Computed values

r2SCAN+rVV10 gives a (100)-oriented Cd$_{2}$Be$_{3}$Se$_{4}$S surface in P1, no. 1 a surface energy per unit area of 0.5 J/m2.
r2SCAN gives a (110)-oriented Hf$_{2}$ReCo surface in Fm$\bar{3}$m, no. 225 a surface energy per unit area of 2.6 J/m2.
r2SCAN predicts that the (010) surface of NiAl3 in Cmcm (no spin) has a surface energy per unit area of 1.4 J/m2.
r2SCAN gives a (110)-oriented YNbRu$_{2}$ surface in Fm$\bar{3}$m, no. 225 a surface energy per unit area of 1.8 J/m2.
PBEsol gives a (0001)-oriented TiNbMo surface in P3m1, no. 156 a surface energy per unit area of 2.5 J/m2.
r2SCAN gives a (100)-oriented (NH$_{4}$)$_{3}$RbSn$_{4}$Cl$_{12}$ surface in P1, no. 1 a surface energy per unit area of 0.1 J/m2.
r2SCAN predicts that the (001) surface of LuSc5WN8 in Immm has a surface energy per unit area of 1.1 J/m2.
r2SCAN gives a (10$\bar{1}$0)-oriented Mg$_{3}$Co surface in P6$_{3}$cm, no. 185 a surface energy per unit area of 0.9 J/m2.
r2SCAN predicts that a (001)-oriented SmScS$_{3}$ surface in Pnma, no. 62 has a surface energy per unit area of 0.8 J/m2.
r2SCAN+rVV10 predicts that a (0001)-oriented Sn surface in P6/mmm, no. 191 has a surface energy per unit area of 0.7 J/m2. As measured, Sn (I41/amd) has a mean surface energy of 0.685 J/m² (solid-vapour, at the melting point).
r2SCAN gives a (11$\bar{2}$3)-oriented CuAu$_{3}$Be$_{4}$ surface in R3, no. 146 a surface energy per unit area of 1.4 J/m2.
r2SCAN predicts that the (010) surface of marcasite-type RuSb2 in Pnnm has a surface energy per unit area of 1.2 J/m2.